PBE run on LiAl₂B₆ (space group P6/mmm) finished: mean atomic volume = 8.4 A^3/atom